First-principles data

- α-cristobalite SiO<sub>2</sub>(101) with 4.9 Q³ silanols/nm², Co atom (in C2CoNO3; bonded to N and 2 C, and to O of the surface) of the adsorbed product of the step Co(CO)3(NO) → Co(CO)2(NO)* + CO, θ = 0.61 nm⁻²: PBEsol ΔSCF on r²SCAN+rVV10 geometries (remark: not checked against measurements; the product may have lower forms; less sure for a transition metal in a compound) E<sub>B</sub>(Co 2p3/2) − E<sub>B</sub>(Co 2p3/2 of gaseous Co(CO)<sub>3</sub>(NO), site bonded to N and 3 C) -1.42 eV
- bare Mo(110) surface, band of the antisymmetric deformation of CH3 bonded to C (one mode per cell) at the reacting site before the step Et* + H* → C2H6 (earlier: C2H6 dissociates at a bond to H), in-plane cell area of 1.1 nm²: DFT-PBEsol (remark: not checked against measurements) integrated IR absorption intensity per cell, polarised along the surface normal 0.1 km/mol
- adsorbed NH<sub>3</sub> on Rh(211) with preadsorbed NH at 9.4 per nm², in-plane cell area 1.07 nm²: r²SCAN+rVV10//rev-vdW-DF2 (remark: the same calculation in rev-vdW-DF2 missed its lab check on clean surfaces; the slab's lower magnetic state isn't used; it binds differently on the clean surface) E<sub>ads</sub> − E<sub>ads</sub>(clean surface), positive if weaker 0.77 eV
- TiSi<sub>2</sub> (titanium disilicide) (space group Fddd), freestanding [100]-oriented nanowire, 1.57 nm in diameter,, axes chosen so that a < b < c, 66-atom Ti<sub>22</sub>Si<sub>44</sub> repeat unit: DFT-r2SCAN (remark: partly reconstructed from the ideal cut) average bond length change upon relaxation from the ideal cut 0.6 %, maximum wire width measured from nucleus to nucleus 15.3 Å
- GaN (gallium nitride), pair made of Fe at the Ga position and a missing N atom, total magnetization (μB): 4 for q = +2, 5 for q = +1: DD-r²SCAN (remark: such values missed their lab check) Franck–Condon energy E<sub>FC</sub> in final charge state +2, from the ground-state geometry of initial charge state +1 0.92 eV, electron–phonon coupling strength (Huang–Rhys factor) in charge state +2, from the geometry of charge state +1 55, effective phonon energy ħΩ in charge state +2, along the +2/+1 configuration coordinate 14 meV, Franck–Condon energy E<sub>FC</sub> in final charge state +1, from the ground-state geometry of initial charge state +2 0.99 eV, electron–phonon coupling strength (Huang–Rhys factor) in charge state +1, from the geometry of charge state +2 42, effective phonon energy ħΩ in charge state +1, along the +2/+1 configuration coordinate 21 meV
- Si(100)-(2×1)-H phase with all dimers doubly occupied as H–Si–Si–H, band of the rock of CH3 bonded to Al (the lower in wavenumber of 2 such; 2 modes per cell) at the reacting site after the step Si-H* + AlMe3 → Si-AlMe2* + CH4, in-plane cell area of 1.2 nm²: rev-vdW-DF2 (remark: not checked against measurements; the product may have lower forms) integrated IR absorption intensity per cell, polarised along the surface normal 0.2 km/mol
- CdTe (cadmium telluride), Hg at the Cd position, charge 0, atom: Te with 3 Cd at 2.84 Å and 1 Hg at 2.85 Å, 2.8 Å from the defect: HSE06 ΔSCF on r²SCAN geometries (remark: such values missed their lab check, which had only other elements) Te 3d core-electron binding energy shift (ΔCEBE) relative to the pristine lattice 0.00 eV
- bare rutile SnO<sub>2</sub>(110), ordered monolayer of C6H6O (R-OH → RO* + H*, R = phenyl, H* on a surface anion), Γ = 4.66 molecules nm⁻², 2/cell: rev-vdW-DF2 (remark: sensitive to the slab's thickness) avg. no. of bonds to substrate 1 per molecule, mean O_ads–Sn_surf bond length 2.13 Å
- Al (aluminum) (space group Fm-3m), pair made of a B interstitial defect and a monovacancy: DFT-r2SCAN (remark: not checked against measurements) formation energy relative to the most stable B site 0.62 eV
- Sb(N(CH<sub>3</sub>)<sub>2</sub>)3 + HCl → Sb(N(CH<sub>3</sub>)<sub>2</sub>)2Cl + HN(CH<sub>3</sub>)<sub>2</sub> (gas phase): PBE0-D3(BJ)//ωB97X-D3(BJ) reaction enthalpy ΔH<sub>r</sub> (298 K) -85.5 kJ mol⁻¹
- elementary step AlH(CH<sub>3</sub>)<sub>2</sub>Cl* + * → AlH(CH<sub>3</sub>)Cl* + CH<sub>3</sub>* on Al-terminated NiAl(100): rev-vdW-DF2 (remark: this method puts whole depositions too far uphill; a bond is so stretched that an adsorbate may be little more than its pieces) ΔE<sub>r</sub> (each adsorbed species calculated separately) -0.55 eV
- bare WC(0001), ending in W, ordered monolayer of the thiol C12H26S (R-SH → RS* + ½ H2, R = dodecyl): BEEF-vdW on rev-vdW-DF2 geometries (remark: not checked against measurements; a small difference, which magnifies errors) reaction energy ΔE<sub>r</sub> per molecule inserted into the monolayer (from 3.90 to 4.55 molecules/nm², negative if downhill) -1.9 eV, reaction energy ΔE<sub>r</sub> per molecule inserted into the monolayer (from 4.55 to 5.47 molecules/nm², negative if downhill) -0.1 eV